ScCr2AlS6 (R3), neutral Cr vacancy (V_Cr) (site 2 of 2), supercell of 30 atoms | GGA-PBEsol | total magnetization of the cell 12 Bohr magnetons | largest local magnetic moment (spin contribution) 2.658 Bohr magnetons
ZrSnS3Se (Imm2), Pb on the Sn site (Pb_Sn), on 1 of 4 sublattice sites | LAK (remark: doubtful: it includes the strain energy of another functional's geometry) | ΔE_sub 1.2 eV
Ca3Ag2Ge4 (C2/m), (010) surface, 6.5 Å film | BEEF-vdW | density of electronic states g(E) within roughly 0.2 eV on either side of the Fermi level 0.486 states/eV per atom
Ni15In4Sn (P4/mmm) | GGA-PBEsol | formation energy -0.1 eV/atom
Ir3Si (I4/mcm), Co substituting for Si, 1 in 8 | HSE | density of electronic states g(E) within roughly 0.4 eV on either side of the Fermi level 0.411 states/eV per atom | spin polarization P close to the Fermi level 5.07 % | total magnetization of the cell 3.713 Bohr magnetons | largest local magnetic moment (spin contribution) 2.623 Bohr magnetons
Ag9In2Ga (P4/mmm), neutral native In interstitial (In_i), supercell of 24 atoms | HISS (remark: doubtful) | density of electronic states g(E) within roughly 0.4 eV on either side of the Fermi level 0.220 states/eV per atom
Ga3Al3PAs5 (P1), neutral Ga vacancy (V_Ga) (site 2 of 3), supercell of 24 atoms | r²SCAN | average outward displacement of the defect's nearest neighbors -0.092 Å | largest displacement of a host atom 0.124 Å
ordered HfS1.5Se0.5 (Pm) | r2SCAN+D3(BJ) | electron band mass 0.57 m_0
K2CdSiTe4 (I-42m) | revTPSS | electron band mass 0.37 m_0
Pd3PtZn2 (P4/mmm) | r2SCAN+SOC | atomic volume 14 Å³/atom
ZrZn3 (P63/mmc), neutral Zn-on-Zr antisite, 24-atom cell, Zn-rich | GGA-PBEsol | E_f 0.9 eV
SrRuIrSi2 (I-4m2) | HSE | density of electronic states g(E) within roughly 0.2 eV on either side of the Fermi level 0.345 states/eV per atom